DFT results

Q: What does r2SCAN+rVV10 give for the band of the Al-O stretch of O bonded to Al and two Zn (one mode per cell) at the reacting site after the step O-H* + O-AlCl2* → (O)2AlCl* + HCl (earlier: AlCl3 monomer binds at O-H and loses Cl as HCl) on InGaZnO4 (amorphous, surface OH: 6.9 nm⁻²) (in-plane cell area of 1.2 nm²) (remark: such values missed their lab check in r2SCAN+rVV10; one small patch, and a learned potential made the glass; other bonds also changed, which the equation doesn't show; the product may have lower forms)?
A: The harmonic normal-mode frequency is 827 cm-1.

Q: What does r2SCAN+rVV10 give for a gain peak (mostly the O-H stretch of hydrogen-bonded OH bonded to Si) in the infrared difference spectrum (after less before, reacting groups only, field normal to the surface, 20 cm-1 line width) of the step O-MoOCl3* + NH3 → O-MoOCl2(NH2)* + HCl (earlier: MoOCl4 binds at O-H and loses Cl as HCl) on (101) surface of α-cristobalite SiO2 with 4.9 Q³ silanols/nm² (in-plane cell area of 1.6 nm²) (remark: such values missed their lab check in r2SCAN+rVV10; the product may have lower forms)?
A: The harmonic normal-mode frequency is 3461 cm-1.